Simulation summary

Compound & Symmetry & Functional & X-ray absorption cross section at the first maximum of the lithium K edge from the Bethe–Salpeter equation [Mb] \\
\hline
orthorhombic Li(NH₃)Cl & Cmc2₁, no. 36 & the Bethe-Salpeter equation for an X-ray absorption spectrum (on r2SCAN's bands) & 12.76 \\